Computed values

Compound & Space group & Case & Theory & Remark & Result \\
\hline
Si$_{0.5}$Ge$_{0.5}$(100)(2×1) with one H per dimer atom & - & etch step (*Ge)SiF3 + HF(g) → *GeH + SiF4(g) (HF breaking the last Si-Ge back bond; once the site has reacted with 2 HF), at a site where one Si atom starts bonded to F at 1.58, F at 1.59, F at 1.59, Ge at 2.37 Å, 1.22 nm² cell & transition-state theory on ωB97M-V//r2SCAN+rVV10 with a CCSD(T) cluster correction & r2SCAN+rVV10 missed its lab check on barriers; one random arrangement of the alloy & log10 of the reaction rate per free site (s⁻¹) from the gas at 1 Torr and 25 °C -21.8; log10 of the reaction rate per free site (s⁻¹) from the gas at 1 Torr and 250 °C -11.4; log10 of the reaction rate per free site (s⁻¹) from the gas at 1 Torr and 600 °C -5.7; log10 k (k in s⁻¹) at 25 °C, starting from the adsorbed state -16.1; log10 k (k in s⁻¹) at 250 °C, starting from the adsorbed state -4.2 \\
the transition state of the gas-phase ligand exchange VCl4 + Al(CH3)3 → V(CH3)Cl3 + Al(CH3)2Cl & - & doublet path & ωB97X-D3(BJ) & - & length of the forming Al–Cl bond 2.53 Å; Al–Cl Mayer bond order (forming bond) 0.28 \\
glassy Ta$_2$O$_5$ & - & one H2O molecule, at one cell's lowest site, centred 2.3 Å from the nearest atom of the undisturbed glass, closest contact H to O 1.75 Å & rev-vdW-DF2 on r2SCAN+rVV10 geometries & not checked against measurements; a learned potential made the glass; for the intact gas, which may also react with the glass & dissolution energy (referenced to the free gas, negative if favorable) -0.97 eV \\
ordered Hf$_{0.5}$Zr$_{0.5}$O$_2$ & Cmmm & Si$_\text{O}$, on the 4g site with 1 Hf + 2 Zr neighbours at a mean 2.10 Å & HSE06 & an unsure finite-size correction; the host's gap may be too narrow & ε(6+/4+) − E$_v$ 2.94 eV; E$_c$ − ε(6+/4+) 2.38 eV \\
gas-phase reaction YCp3(NH3) → YCp3 + NH3 & - & - & a collision-limit estimate on ωB97M(2)//PBE0-D3(BJ) & not checked against measurements & log10(k∞,max/s⁻¹) at 200 °C 8.6; log10(k∞,max/s⁻¹) at 300 °C 10.0; log10(k∞,max/s⁻¹) at 400 °C 11.0 \\
antipolar orthorhombic (Pbca) Hf$_{0.5}$Zr$_{0.5}$O$_2$ doped with 6.25 cat.% Y, charge-compensated by oxygen vacancies on 1.56% of the O sites & - & clamped to the polar phase's (001) plane at +3% biaxial strain, in its own lowest orientation, one quasi-random Hf15Zr15Y2O63 cell & r2SCAN & not checked against measurements & shortest edge length of the pseudo-cubic unit cell 4.928 Å; intermediate-length cell edge in the pseudocubic setting 5.219 Å; length of the longest pseudocubic cell edge 5.436 Å \\
[Zn(C$_8$H$_4$O$_4$)(H$_2$O)$_5$] in aqueous solution & - & octahedral, singlet, ligand bound by 1 carboxyl O; ligand, in any protonation state: phthalate & ωB97M-V/SMD//B3LYP-D4 with no outer waters & - & E$_{HOMO}$ -9.114 eV; LUMO energy (may be a diffuse state) 0.428 eV; solvation energy ΔE$_{solv}$ in implicit solvent -251.6 kJ mol⁻¹; μ 19.60 D \\
HCN adsorbed on Co(0001) & - & - & RPBE//rev-vdW-DF2 & the same calculation in rev-vdW-DF2 missed its lab check & chemisorption or physisorption energy (negative if bound) -1.01 eV; energy of formation from CH$_4$(g), NH$_3$(g) and H$_2$(g) 2.19 eV \\
SiMe3Cl adsorbed on a free monolayer of h-BN & - & coverage 0.74 per nm², intact & r2SCAN+rVV10 & not checked against measurements & E$_{slab}$+ads − E$_{slab}$ − E$_{ads}$,free -0.34 eV \\
gas-phase electron–GaH(OH$_2$) collision process yielding the Ga(OH$_2$)⁺ fragment ion, a neutral H atom and 2 free electrons & - & - & CCSD(T)//ωB97X-D3(BJ) & not checked against measurements & thermochemical reaction threshold ΔE(0 K) 8.00 eV \\
perovskite BaZrO3 & - & (001) film at +2% biaxial strain, space group Fmmm, pseudocubic axes a ≤ b, single domain at 0 K and fixed strain & LDA & not checked against measurements; its symmetry isn't settled & mean zero-frequency dielectric permittivity ε(0) 75.0; static relative permittivity along the film normal 41.3; static relative permittivity along the a axis 76.1; static κ along the b axis 107; ε$_c$(0) 41.3 \\
gas-phase reaction ZrCl3(OCH2CF3) → ZrCl3 + OCH2CF3 & - & - & a collision-limit estimate on r2SCAN-D4//PBE0-D3(BJ) & not checked against measurements & log10(k∞,max/s⁻¹) at 200 °C -32.3; log10(k∞,max/s⁻¹) at 300 °C -23.3; log10(k∞,max/s⁻¹) at 400 °C -16.9 \\